{"compound": "ZrSnSiGeO₈", "space_group": "I4̄m2", "method": "DFT (r2SCAN)", "theoretical band gap Eg [eV]": 3.63}
{"compound": "La₂SnO₅", "space_group": "Pbam", "system": "(010) surface plane, 9.7 Å thick", "method": "hybrid DFT (HSE06)", "theoretical band gap Eg [eV]": 3.70}
{"compound": "ZrMoCr2C2", "space_group": "P4mm", "method": "DFT-LDA", "theoretical band gap Eg [eV]": 0.00}
{"compound": "NiGaO3", "space_group": "R-3", "system": "(001) surface, 8.8 Å film", "method": "hybrid DFT (HSE06)", "theoretical band gap Eg [eV]": 1.89}
{"compound": "Mg₂TeSO₈", "space_group": "P4̄m2", "method": "hybrid DFT (HSE06)", "theoretical band gap Eg [eV]": 5.09}
{"compound": "Bi₅SbTe₉", "space_group": "Cm", "method": "r2SCAN+D4", "theoretical band gap Eg [eV]": 0.66}
{"compound": "VSiSb", "space_group": "P4/nmm", "system": "(100) surface plane, 8.8 Å thick", "method": "hybrid DFT (HSE06)", "theoretical band gap Eg [eV]": 0.00}
{"compound": "In₂Ga₂S₃Se", "space_group": "Cm", "method": "r2SCAN+D3(BJ)", "theoretical band gap Eg [eV]": 1.42}
{"compound": "Cd₄HgSTe₄", "space_group": "R3m", "system": "(112̄0) surface plane, 6.8 Å thick", "method": "HISS", "theoretical band gap Eg [eV]": 2.32}
{"compound": "Cu₅Al", "space_group": "P6̄2m", "method": "hybrid DFT (HSE06)", "theoretical band gap Eg [eV]": 0.00}
{"compound": "ScCu₄P₂", "system": "slab model of the (112̄0) surface, ~8 Å thick, indexed on the ordered crystal's axes", "method": "DFT (r2SCAN)", "theoretical band gap Eg [eV]": 0.00}
{"compound": "SrCaMg₅Ag", "space_group": "Pm", "method": "hybrid DFT (HSE06)", "theoretical band gap Eg [eV]": 0.00}
{"compound": "CaTi₂N₃", "space_group": "Immm", "system": "(010) surface plane, 10.3 Å thick", "method": "MS-B86bl", "theoretical band gap Eg [eV]": 0.00}
{"compound": "CrNi₅", "space_group": "P6̄2m", "system": "(101̄0) surface plane, 11.0 Å thick", "method": "hybrid DFT (HSE06)", "theoretical band gap Eg [eV]": 0.00}
{"compound": "Y₂ZrZn₃", "space_group": "P3̄m1", "method": "HISS", "theoretical band gap Eg [eV]": 0.00}
{"compound": "PtNb₂Se₆", "space_group": "C2/m", "system": "2D form, 1L", "method": "HSE06+D3(BJ)", "theoretical band gap Eg [eV]": 0.00}
{"compound": "Cd₂SnGeP₄", "space_group": "I4̄", "method": "DFT (PBEsol)", "theoretical band gap Eg [eV]": 0.61}
{"compound": "NiAuIn2", "system": "(11-20) film, about 8 Å thick, with Al for the outermost In", "method": "hybrid DFT (HSE06)", "theoretical band gap Eg [eV]": 0.00}
{"compound": "SnSeTe", "space_group": "C2/m", "system": "(110) surface plane, 11.4 Å thick", "method": "HSE12s+SOC", "theoretical band gap Eg [eV]": 0.00}
{"compound": "Mg₂SeTe", "space_group": "P4/mmm", "system": "(110) surface plane, 8.6 Å thick", "method": "DFT (PBEsol)", "theoretical band gap Eg [eV]": 1.13}
{"compound": "Pd3Au3Cu2", "space_group": "Immm", "method": "r2SCAN+SOC", "theoretical band gap Eg [eV]": 0.00}
{"compound": "WSi₂C₃", "space_group": "Imm2", "system": "(100) surface plane, 9.1 Å thick", "method": "optB88-vdW", "theoretical band gap Eg [eV]": 0.00}
{"compound": "LiInSi₂O₆", "space_group": "C2/c", "system": "(001) surface plane, 7.6 Å thick", "method": "r2SCAN+D4", "theoretical band gap Eg [eV]": 2.15}
{"compound": "RbCO₂", "space_group": "Pbam", "system": "(010) surface plane, 16.9 Å thick", "method": "DFT-LDA", "theoretical band gap Eg [eV]": 0.00}